Simulation summary

Formula & Symmetry & Theory & Result \\
\hline
Y6C2OS3 & C2/m & r2SCAN & interband ε$_{2}$ at 0.5 eV 5.1; interband ε$_{2}$ at 0.75 eV 1.5; interband ε$_{2}$ at 1 eV 1.8; interband ε$_{2}$ at 1.25 eV 1.6; interband ε$_{2}$ at 1.5 eV 1.7; interband ε$_{2}$ at 2 eV 2.3 \\
Ca2Au6Zn9 & P6/mmm & r2SCAN & interband ε$_{2}$ at 3 eV 4.9; interband ε$_{2}$ at 5 eV 5.4 \\
NaCuZrTeSe2 & Cmcm & r2SCAN & interband ε$_{2}$ at 3 eV 4.6; interband ε$_{2}$ at 5 eV 8.3 \\
Ca$_{4}$Ag$_{3}$Ga & Pmm2, No. 25 & r2SCAN & interband ε$_{2}$ at 3 eV 4.2; interband ε$_{2}$ at 5 eV 3.4 \\